DFT results

Cu2Mn2AsSb (P21/m), -4.5% uniaxial strain along [100], other dimensions held
functional: GGA-PBE
mean nearest-neighbour distance: 2.499 angstrom
shortest center-to-vertex distance in the Sb coordination polyhedron: 2.606 angstrom
longest center-to-vertex distance in the Sb coordination polyhedron: 2.949 angstrom

monoclinic Bi2AgRbO4 (C2), at the lattice parameters of RbKBi2O4
functional: GGA-PBE
mean nearest-neighbour distance: 2.267 angstrom
mean distance between the silver site and the 6 closest atoms: 2.810 angstrom

rhombohedral ZnMgO2 (R3m), +2.4% equibiaxial strain in (0001), other strain components zero
functional: GGA-PBEsol
mean nearest-neighbour distance: 1.998 angstrom
shortest center-to-vertex distance in the Zn coordination polyhedron: 1.994 angstrom
longest center-to-vertex distance in the Zn coordination polyhedron: 2.015 angstrom

orthorhombic SnIn3Au2Pd2 (Amm2), +2.4% [001] uniaxial strain, lateral dimensions fixed
functional: DFT-LDA
mean nearest-neighbour distance: 2.782 angstrom
shortest center-to-vertex distance in the In coordination polyhedron: 2.758 angstrom
longest center-to-vertex distance in the In coordination polyhedron: 3.107 angstrom

tetragonal Ga6PdCe (P4/mmm), -3% equibiaxial strain in (100), other strain components zero
functional: r2SCAN meta-GGA
mean nearest-neighbour distance: 2.541 angstrom
shortest center-to-vertex distance in the Pd coordination polyhedron: 2.502 angstrom
longest center-to-vertex distance in the Pd coordination polyhedron: 2.533 angstrom

trigonal AlMoTi (P3m1), at the lattice parameters of TiCoAl
functional: GGA-PBE
mean nearest-neighbour distance: 2.592 angstrom
mean distance between the molybdenum site and the 12 closest atoms: 2.726 angstrom

ZrTiNTe2, freestanding sheet, both in-plane lattice constants changed by +0.75%
functional: GGA-PBEsol
mean nearest-neighbour distance: 2.476 angstrom
separation of the outermost nuclei along the surface normal: 6.340 angstrom
shortest center-to-vertex distance in the Te coordination polyhedron: 2.795 angstrom
longest center-to-vertex distance in the Te coordination polyhedron: 2.934 angstrom

ErVO4 (I-4m2), on the lattice of ErNbO4
functional: GGA-PBE
mean nearest-neighbour distance: 1.972 angstrom
mean distance between the vanadium site and the 6 closest atoms: 1.971 angstrom

tetragonal NiPtCo6Fe6 (P4mm), +1% equibiaxial strain in (100), other strain components zero
functional: GGA-PBE
mean nearest-neighbour distance: 2.471 angstrom
shortest center-to-vertex distance in the Ni coordination polyhedron: 2.487 angstrom
longest center-to-vertex distance in the Ni coordination polyhedron: 2.494 angstrom

monoclinic Ge5Si11 (Pm), +1% equibiaxial strain in (001), other strain components zero
functional: r2SCAN meta-GGA
mean nearest-neighbour distance: 2.383 angstrom
shortest center-to-vertex distance in the Ge coordination polyhedron: 2.391 angstrom
longest center-to-vertex distance in the Ge coordination polyhedron: 2.444 angstrom

monoclinic Ti6ZrN7 (C2/m), +1.5% equibiaxial strain in (001), other strain components zero
functional: GGA-PBEsol
mean nearest-neighbour distance: 2.097 angstrom
shortest center-to-vertex distance in the Zr coordination polyhedron: 2.210 angstrom
longest center-to-vertex distance in the Zr coordination polyhedron: 2.224 angstrom

tetragonal WGe2 (I4/mmm), applied [100]–[001] shear of +3%
functional: GGA-PBEsol
mean nearest-neighbour distance: 2.668 angstrom
shortest center-to-vertex distance in the Ge coordination polyhedron: 2.668 angstrom
longest center-to-vertex distance in the Ge coordination polyhedron: 2.766 angstrom

monoclinic ZrCl4 (C2/c), at the lattice parameters of TiCl4
functional: PBE+D3(BJ)
mean nearest-neighbour distance: 2.383 angstrom
mean distance between the zirconium site and the 6 closest atoms: 2.488 angstrom

tetragonal HfSrSb2Te2 (P4mm), -2.25% equibiaxial strain in (100), other strain components zero
functional: GGA-PBEsol
mean nearest-neighbour distance: 3.007 angstrom
shortest center-to-vertex distance in the Sr coordination polyhedron: 3.202 angstrom
longest center-to-vertex distance in the Sr coordination polyhedron: 3.415 angstrom

orthorhombic Co6RhRu (Pmm2), applied [010]–[001] shear of +5.4%
functional: GGA-PBEsol
mean nearest-neighbour distance: 2.398 angstrom
shortest center-to-vertex distance in the Ru coordination polyhedron: 2.484 angstrom
longest center-to-vertex distance in the Ru coordination polyhedron: 2.605 angstrom

In2Ge2O5 (P-3m1), on the lattice of Sc2Ge2O5
functional: rev-vdW-DF2
mean nearest-neighbour distance: 2.228 angstrom
mean distance between the indium site and the 3 closest atoms: 2.064 angstrom

tetragonal CuAlTi2 (P4/mmm), at the lattice parameters of Ti2CoCu
functional: GGA-PBEsol
mean nearest-neighbour distance: 2.562 angstrom
mean distance between the aluminum site and the 8 closest atoms: 2.641 angstrom

monoclinic Ni2CoRuSi8 (P2/m), -3% equibiaxial strain in (001), other strain components zero
functional: DFT-LDA
mean nearest-neighbour distance: 2.254 angstrom
shortest center-to-vertex distance in the Si coordination polyhedron: 2.225 angstrom
longest center-to-vertex distance in the Si coordination polyhedron: 2.895 angstrom

orthorhombic Zn2CdO3 (Cmc2_1), at the lattice parameters of MgZn2O3
functional: GGA-PBE
mean nearest-neighbour distance: 1.961 angstrom
mean distance between the cadmium site and the 4 closest atoms: 2.152 angstrom

trigonal Cd2SrAs2 (P-3m1), at the lattice parameters of SrCu2As2
functional: r2SCAN meta-GGA
mean nearest-neighbour distance: 2.618 angstrom
mean distance between the cadmium site and the 4 closest atoms: 2.597 angstrom

CuGe2N3 (Cmc21), -2.4% biaxial strain in the (001) plane, other dimensions held
functional: GGA-PBE
mean nearest-neighbour distance: 1.873 angstrom
shortest center-to-vertex distance in the Cu coordination polyhedron: 2.004 angstrom
longest center-to-vertex distance in the Cu coordination polyhedron: 2.110 angstrom

tetragonal SnMgO3 (P4mm)
functional: DFT-LDA
remark: doubtful
mean nearest-neighbour distance: 1.993 angstrom
mean distance between the tin site and the 5 closest atoms: 2.001 angstrom

PbPSe3, freestanding sheet, at the lattice parameters of PbPTe3
functional: GGA-PBEsol
mean nearest-neighbour distance: 2.396 angstrom
separation of the outermost nuclei along the surface normal: 3.470 angstrom
average distance from the Se site to its first coordination shell: 2.215 angstrom

WSeTe, freestanding sheet, both in-plane lattice constants changed by +2%
functional: GGA-PBE
mean nearest-neighbour distance: 2.636 angstrom
separation of the outermost nuclei along the surface normal: 3.453 angstrom
shortest center-to-vertex distance in the W coordination polyhedron: 2.581 angstrom
longest center-to-vertex distance in the W coordination polyhedron: 2.746 angstrom

orthorhombic NbTaAs2 (Imm2), +1% equibiaxial strain in (001), other strain components zero
functional: r2SCAN meta-GGA
mean nearest-neighbour distance: 2.632 angstrom
shortest center-to-vertex distance in the Nb coordination polyhedron: 2.634 angstrom
longest center-to-vertex distance in the Nb coordination polyhedron: 2.646 angstrom

Cu2GeS3 (Cc), on the lattice of Cu2GeSe3
functional: GGA-PBEsol
mean nearest-neighbour distance: 2.359 angstrom
mean distance between the sulfur site and the 4 closest atoms: 2.401 angstrom

AuCu5Sn6 (P-3m1), +3% biaxial strain in the (10-10) plane, other dimensions held
functional: GGA-PBEsol
mean nearest-neighbour distance: 2.660 angstrom
shortest center-to-vertex distance in the Cu coordination polyhedron: 2.543 angstrom
longest center-to-vertex distance in the Cu coordination polyhedron: 2.754 angstrom

β-Si3N4, +2.4% [0001] uniaxial strain, lateral dimensions fixed
functional: GGA-PBE
mean nearest-neighbour distance: 1.750 angstrom
shortest center-to-vertex distance in the Si coordination polyhedron: 1.748 angstrom
longest center-to-vertex distance in the Si coordination polyhedron: 1.770 angstrom

rhombohedral GaScMg3O6 (R3m), applied [1-100]–[0001] shear of +1.5%
functional: GGA-PBEsol
mean nearest-neighbour distance: 1.966 angstrom
shortest center-to-vertex distance in the Ga coordination polyhedron: 1.900 angstrom
longest center-to-vertex distance in the Ga coordination polyhedron: 1.956 angstrom

As2Se3, freestanding sheet, both in-plane lattice constants changed by +2.4%
functional: GGA-PBEsol
mean nearest-neighbour distance: 2.406 angstrom
separation of the outermost nuclei along the surface normal: 2.910 angstrom
shortest center-to-vertex distance in the Se coordination polyhedron: 2.390 angstrom
longest center-to-vertex distance in the Se coordination polyhedron: 2.472 angstrom

orthorhombic Nb2W (Fmmm), at the lattice parameters of WMo2
functional: GGA-PBEsol
mean nearest-neighbour distance: 2.695 angstrom
mean distance between the niobium site and the 8 closest atoms: 2.726 angstrom

rhombohedral Au4BaSb2 (R-3m), at the lattice parameters of BaAu4As2
functional: GGA-PBE
mean nearest-neighbour distance: 2.811 angstrom
mean distance between the antimony site and the 4 closest atoms: 2.703 angstrom